Computed values

Task: estimate the HSE06 result for Mg substituting for V in VIr3 (Pm-3m) (1 in 8).
Answer: substitution energy 1.0 eV

Task: estimate the AM05 result for In on the Sn site (In<sub>Sn</sub>) in La-Sc-Sn compound La<sub>9</sub>ScSn<sub>2</sub> (P4/mmm) (1 out of 4) (remark: doubtful: it includes the strain energy of another functional's geometry).
Answer: substitution energy 0.7 eV

Q: What does HSE06 give for Sb on the Si site (Sb<sub>Si</sub>) in zirconium silicide Zr<sub>2</sub>Si (I4/mcm) (1 out of 8)?
A: The substitution energy is 0.4 eV.

Q: What does r2SCAN+rVV10 give for S on the B site (S<sub>B</sub>) in nickel boride NiB (Cmcm) (1 out of 12)?
A: The substitution energy is 2.9 eV.

Task: estimate the HSE06 result for Ag on the Cu site (Ag<sub>Cu</sub>) (4-fold site) in calcium magnesium copper arsenide Ca<sub>2</sub>MgCu<sub>3</sub>As<sub>4</sub> (C222) (1 out of 9) (remark: doubtful: it includes the strain energy of another functional's geometry).
Answer: substitution energy 0.1 eV

Q: What does r2SCAN give for Sn substituting for Fe in calcite-type FeBO3 (R-3c) (1 in 8)?
A: The substitution energy is -0.3 eV.

Task: estimate the HSE06 result for Al on the Zn site (Al<sub>Zn</sub>) (site 1 of 3) in cadmium zinc telluride CdZnTe<sub>2</sub> (P1) (1 out of 6) (remark: doubtful: it includes the strain energy of another functional's geometry).
Answer: substitution energy 1.4 eV

Q: What does vdW-DF3-opt2 give for Ge substituting for Ga in Ti3Ga (Pm-3n) (1 in 8) (remark: doubtful: it includes the strain energy of another functional's geometry)?
A: The substitution energy is -0.4 eV.